First-principles data

Formula; Space group; Method; Lattice parameter along the a axis [Å]; b [Å]; Lattice parameter c [Å]
Tb₃Co₆Sn₅; Immm, No. 71; DFT-PBE; 4.304; 9.718; 12.39